First-principles data

Crystal  Space group  System  Method  Remark  Result
merenskyite (palladium ditelluride)  -  isolated Si impurity  r2SCAN+rVV10  it replaces Pd  heat of solution at saturation 0.26 eV; change of volume 0.4 Å³ per solute atom
RhSb  Pnma  (001) surface, ending in Sb over Rh  r2SCAN  -  surface energy 1.02 J/m²